DFT results

We ran HSE06 (relaxed in HSE06) + transition-state theory with r2SCAN prefactors on low-density a-InGaZnO4 (5.53 g/cm³) with interstitial F (mean over sites) (remark: a learned potential made the glass; not checked against measurements; a lower hop is often missed; one hop doesn't show how mobile it is) and found that its log10 of the lowest-barrier hop's rate per second (charge -1, F moves to another place, at 100 °C) is -2.1, its log10 of the lowest-barrier hop's rate per second (charge -1, F moves to another place, at 250 °C) is 2.2 and its log10 of the lowest-barrier hop's rate per second (charge -1, F moves to another place, at 400 °C) is 4.6.